DFT results

| Formula | Theory | E_ZPL [eV] |
|---|---|---|
| OV (q = 0) in zinc-blende SiC with Ge on two cap sites and strain components (−0.5%, −0.5%, −1.5%) | ΔSCF r2SCAN | 1.163 |